First-principles data

InGeO (C2/m) by r2SCAN -> theoretical band gap E_g 0.3 eV
CsAlCl3 (R-3m) by r2SCAN -> atomic volume 36 A^3/atom